At the PBEsol level, the (100) face of Nb2In5 (P4/mbm) (t_film = 15.0 Å) shows a γ_surf of 1.48 J/m².
According to r2SCAN+rVV10, the (110) face of CoNiZnGe (F-43m) (t_film = 4.0 Å) has a γ_surf of 1.56 J/m².
At the PBEsol level, the (110) face of LaYAgCu (P4mm) (t_film = 7.5 Å) shows a γ_surf of 1.02 J/m².
At the r2SCAN+rVV10 level, the (001) face of NbNi2 (I4/mmm) (t_film = 15.6 Å) (remark: doubtful: it includes the strain energy of another functional's geometry) shows a γ_surf of 2.88 J/m².
At the HSE06 level, the (101) face of FeBi2 (I4/mcm) (t_film = 8.7 Å) (remark: doubtful: it includes the strain energy of another functional's geometry) shows a γ_surf of 0.36 J/m².
At the PBEsol level, the (010) surface of PtAl3 (Pnma) (11.5 Å film) shows a γ_surf of 1.58 J/m².
According to HSE06, the (001) face of HfCoSi (Pnma) (t_film = 14.0 Å) (remark: doubtful: it includes the strain energy of another functional's geometry) has a γ_surf of 2.92 J/m².
At the MACE-MPA-0 (machine-learned potential) level, the (010) face of CoNi2Se4 (C2/m) (t_film = 9.0 Å) shows a γ_surf of 0.48 J/m².
At the WC level, the (010) surface of Ca3Cu2O5 (Immm) (5.7 Å film) (remark: doubtful: it includes the strain energy of another functional's geometry) shows a γ_surf of 1.39 J/m².
According to SevenNet-l3i5 (machine-learned potential), the (110) surface of Cd2OTe (I-42d) (6.1 Å film) has a γ_surf of 0.34 J/m².
At the MACE-MPA-0 (machine-learned potential) level, the (100) face of Rh3GeBi2 (Cmc2_1) (t_film = 5.8 Å) shows a γ_surf of 0.59 J/m².
According to r2SCAN+SOC, the (010) face of Ca2Pd2Bi (C2/c) (t_film = 11.3 Å) has a γ_surf of 0.76 J/m².
At the r2SCAN level, the (11-20) face of Sr2FeAuO6 (R-3) (t_film = 8.4 Å) (remark: not the ground state) shows a γ_surf of 0.79 J/m².
According to PBEsol, the (110) face of RuPdZnGa (F-43m) (t_film = 8.5 Å) has a γ_surf of 1.83 J/m².
According to r2SCAN, the (100) face of Ta3Al2 (P4/mbm) (t_film = 6.9 Å) has a γ_surf of 2.87 J/m².
According to r2SCAN, the (11-20) surface of MgHf2C (R-3m) (6.5 Å film) has a γ_surf of 2.17 J/m².